First-principles data

non-crystalline In-Ga oxide of metal composition In:Ga = 2:1, O atom (bonded to 3 In and 1 Ga at 1.92 to 2.40 Å), undefected host, quenched structure no. 6 by r2SCAN with semicore states (remark: such values missed their lab check; a learned potential made the glass) -> ¹⁷O quadrupolar coupling constant C_Q 2.12 MHz
non-crystalline Al2O3 layer over a non-crystalline InGaZn4O7 underlayer, Al atom (bonded to 4 O at 1.69 to 1.95 Å; 3.2 Å from the defect's centre; 0.3 Å into the amorphous InGaZn4O7 from the interface) at an O vacancy (charge 0; 1.0 Å into the amorphous InGaZn4O7 from the interface) in a stack by HSE (remark: one small model of the interface; includes a wider rearrangement of the stack; atoms move off their sites) -> IAO atomic charge of aluminum in the electronic ground state 1.27 e
AlN, rhenium on the aluminum site (ReAl), charge -1, spin 5/2, about C3v symmetry, nucleus: Al with 4 N at 1.85 to 1.90 Å, 3.22 Å from the atom with the most spin, mean of 3 alike by HSE (remark: the isotropic part lacks core polarization) -> smallest-magnitude principal component of A(²⁷Al) 5.00 MHz, intermediate-magnitude principal component of A(²⁷Al) 5.60 MHz, ²⁷Al principal hyperfine constant Aii (largest in magnitude) 7.04 MHz
initially bare α-Al2O3(1-102), after replacing 0.8 O per nm² by 2 Br each, reaction O(surface) + 2 HBr(g) → 2 Br(surface) + H2O(g), 1.22 nm² cell by rev-vdW-DF2//r2SCAN+rVV10 (remark: not checked against measurements) -> ΔEr averaged over coverage from 0 to this value -1.00 eV
Si(111) whose top-layer Si atoms each carry one H, etch step (*Si)2SiI2 + I(g) → (*Si)SiI3 + *Si• (I• breaking the Si-Si back bond; once the site has reacted with 1 HI), surface unit cell of 1.15 nm² by rev-vdW-DF2//r2SCAN+rVV10 (remark: not checked against measurements; without the halogen atom's spin-orbit coupling) -> reactant adsorption energy before reaction (negative means binding) -0.70 eV
non-crystalline Ga-Zn oxide of metal composition Ga:Zn = 1:1, Ga atom (bonded to 4 O; 2.99 Å from the defect) at interstitial H (charge -1; as H on metal; nearest metals Zn at 1.6 Å, Zn at 1.6 Å, Ga at 2.7 Å, Ga at 3.0 Å and Ga at 3.4 Å) by r²SCAN (remark: such values missed their lab check; a learned potential made the glass; usually not the lowest form at this charge; includes a lasting rearrangement of the glass) -> NQCC C_Q for Ga-71 17.2 MHz, EFG tensor asymmetry 0.71
Mg substituting for Ti at the coincidence interface of C54 TiSi2(001) with Si-terminated 3C-SiC(111), one solute atom per 0.59 nm², matched at 3:7 surface cells, rotated by 10.7°, SiC strained by 1.6% and 1%, with a the shortest axis and c the longest by GGA-PBEsol (remark: the same calculation in r2SCAN missed its lab check; an idealized interface, with no sites tried inside the SiC) -> effect of solute on work of separation, per solute atom, Rice-Wang (positive = cohesion-enhancing, negative = embrittling), TiSi2-side fracture surface carrying the solute -1.26 eV
p(2×2)-O/Ir(111) (0.25 ML, fcc hollow), C atom (bonded to 3 H and C; C-C 1.53 Å) of intact adsorbed tBuNH2, 0.98 nm⁻² coverage by r2SCAN ΔSCF on r2SCAN+rVV10 geometries (remark: not checked against measurements) -> initial-state part of the C 1s shift (relative to C bonded to 3 H and C in gaseous tBuNH2, 1.53 Å from its heavy neighbour, after adding the adsorbate-free surface's work function) 1.66 eV